Simulation summary

RhPtAl2 (P4/mmm) by r2SCAN => mean atomic volume 13.8 Å3/atom
ZrV (Pm-3m) by SevenNet-0 (machine-learned potential) => mean atomic volume 18.3 Å3/atom